Simulation summary

hafnium zirconium niobium nitride (HfZrNbN3) (P21/m), (100) surface plane, 16.7 Å thin film by MACE-MPA-0 (machine-learned potential) → specific surface energy 2.23 J/m²
cesium potassium bromide (CsKBr2) (R-3m), (11-20) surface plane, 5.0 Å thin film by DFT (PBE) → specific surface energy 0.15 J/m²
wurtzite MgTe (P63mc), (10-10) surface, 12.0 Å film by MACE-MPA-0 (machine-learned potential) → specific surface energy 0.28 J/m²
Be2CdZnTe3Se(010) (Cm), 10.3 Å thin film by PET-MAD-S 1.6 (machine-learned potential) → specific surface energy 0.36 J/m²
ZrGeSb (P4/nmm), (101) surface, 10.4 Å film by MACE-MPA-0 (machine-learned potential) → specific surface energy 1.05 J/m²
CoPtGeSi(010) (Pmc21), 12.1 Å thin film by DFT (r2SCAN) (remark: doubtful: it includes the strain energy of another functional's geometry) → specific surface energy 1.90 J/m²
HfW2CrN2 (P4mm), (110) surface, 6.4 Å film by PET-OMat-S (machine-learned potential) → specific surface energy 1.75 J/m²
M-type YTaO4(010), 16.6 Å thin film by DFT (PBE) → specific surface energy 1.28 J/m²
silver indium selenide (AgInSe2) (P4/nmm), (100) surface plane, 3.9 Å thin film by MACE-MPA-0 (machine-learned potential) → specific surface energy 0.05 J/m²
FeAl (Pm-3m), (110) surface, 8.0 Å film by MEAM (force field) → specific surface energy 1.67 J/m²
K (Im-3m), (110) surface, 7.4 Å film by DFT (LDA) (remark: doubtful: it includes the strain energy of another functional's geometry) → specific surface energy 0.13 J/m² [expt.: K (Im-3m): mean surface energy 0.12 J/m²]
Ti4CrFe2Ni (R3m), (11-20) surface, 6.3 Å film by r2SCAN+rVV10 (remark: doubtful: it includes the strain energy of another functional's geometry) → specific surface energy 2.92 J/m²
In4AlP2As3(11-20) (R3m), 8.5 Å thin film by DFT (PBE) → specific surface energy 0.46 J/m²
β-Ga2O3(100), 17.9 Å thin film by DFT (PBE) (remark: doubtful: it includes the strain energy of another functional's geometry) → specific surface energy 0.53 J/m²
titanium nitride (TiN), (001) surface plane, 4.2 Å thin film by DFT (PBEsol) (remark: doubtful: it includes the strain energy of another functional's geometry) → specific surface energy 1.65 J/m²
fcc Zr(001), 11.2 Å thin film by MS2 (remark: doubtful: it includes the strain energy of another functional's geometry) → specific surface energy 1.59 J/m² [expt.: Zr (α (hcp), P63/mmc): mean surface energy 1.9 J/m²]